{"formula": "Th at the Σ9 (221)[1-10] symmetric tilt grain boundary in fcc Ir", "case": "one solute atom per 0.89 nm²", "xc": "r2SCAN", "remark": "not checked against measurements", "free-surface segregation energy, ΔE_seg^FS, relative to substitutional solute in bulk Ir, for the lowest-energy site on either fracture surface (negative = segregation favored) [eV]": -4.89}